Simulation summary

Sn4PtIrBa2 [Amm2] by r2SCAN → average net Bader charge per Ba atom 1.25 e, average net Bader charge per Ir atom -1.41 e, average net Bader charge per Pt atom -1.38 e, average net Bader charge per Sn atom 0.07 e
PS2F [Pnna] by r2SCAN+rVV10 → average net Bader charge per P atom 1.98 e, average net Bader charge per S atom -0.58 e, average net Bader charge per F atom -0.82 e
ZnFe5Nb4 [P4/mmm] by r2SCAN → average net Bader charge per Nb atom 0.79 e, average net Bader charge per Fe atom -0.61 e, average net Bader charge per Zn atom -0.15 e
Ag5Y4Ca [P4/mmm] by r2SCAN → average net Bader charge per Ca atom 1.33 e, average net Bader charge per Y atom 1.60 e, average net Bader charge per Ag atom -1.54 e
Sn11Y5 [Immm] by r2SCAN → average net Bader charge per Y atom 1.54 e, average net Bader charge per Sn atom -0.70 e
Cu2MnCr3Se8 [R-3m] by r2SCAN → average net Bader charge per Cu atom 0.50 e, average net Bader charge per Mn atom 1.17 e, average net Bader charge per Cr atom 1.25 e, average net Bader charge per Se atom -0.74 e
TiVB [Cmcm] by r2SCAN → average net Bader charge per Ti atom 1.35 e, average net Bader charge per V atom -0.11 e, average net Bader charge per B atom -1.24 e
RuCaBN [P4/nmm] by r2SCAN → average net Bader charge per Ca atom 1.50 e, average net Bader charge per Ru atom -0.19 e, average net Bader charge per B atom 0.80 e, average net Bader charge per N atom -2.11 e
CuMgSe2O8 [P21/c] by r2SCAN+U → average net Bader charge per Cu atom 1.34 e, average net Bader charge per Mg atom 1.79 e, average net Bader charge per Se atom 3.02 e, average net Bader charge per O atom -1.15 e
Nb5S2 [C2/c] by r2SCAN → average net Bader charge per Nb atom 0.64 e, average net Bader charge per S atom -1.59 e
Tc2Ce2Si2C [C2/m] by r2SCAN → average net Bader charge per Ce atom 1.52 e, average net Bader charge per Tc atom -0.32 e, average net Bader charge per Si atom -0.54 e, average net Bader charge per C atom -1.34 e
K2O2Cl [I4/mmm] by r2SCAN → average net Bader charge per K atom 0.86 e, average net Bader charge per Cl atom -0.83 e, average net Bader charge per O atom -0.45 e